Simulation summary

With r2SCAN, Reuss's bound at 300 K, we obtain for trigonal BaCa2MgSi2O8 [P-3, trigonal] a r2SCAN Reuss-averaged bulk modulus at 300 K of 108.5 GPa.
With DFT (r2SCAN), we obtain for the (001) face of ordered inverse spinel magnesium orthotitanate a surface formation energy of 1.21 J/m².
Calculations on orthorhombic manganese orthotitanate [Imma, orthorhombic] with HSE06, on the structure from r2SCAN+U yield an optical dielectric constant of 4.73.
With r2SCAN+U, we obtain for triclinic BaV8O16 [P-1, triclinic] (remark: the magnetic order is undecided) a net magnetization of 0.40 μB/atom.
Calculations on orthorhombic K4ZnW3O12 [P212121, orthorhombic] with hybrid DFT (HSE06) yield an E_f of -2.12 eV/atom.
With r2SCAN+U, we obtain for La2MgMnO6 [P21/c] a volume per atom of 11.7 A^3/atom.
Calculations on orthorhombic BaBe2(BO3)2 [Fddd, orthorhombic] with DFT (r2SCAN) yield a D_calc of 3.78 g/cm3, a ΔE vs. competing phases of -11 meV/atom and an E_coh of 6.50 eV/atom.
With DFT (PBEsol), we obtain for tetragonal SrNiSi3 [I4mm, tetragonal] an E_f of -0.54 eV/atom.